DFT results

crystal & space group & case & method & result \\
\hline
intermetallic BaCa$_2$Au$_2$ & Cmc2$_1$ & La$_{Ba}$, 1 out of 6 & HSE06 & mean density of states in a window of roughly ±0.4 eV centred on E$_F$ 0.570 states/eV per atom \\
molybdenum nickel silicide (Mo$_9$NiSi$_6$) & C2 & neutral V$_{Mo}$ (15-fold site), 32 atoms per supercell, pure elements as reference & PET-OMat-S (machine-learned potential) & energy of formation 1.89 eV \\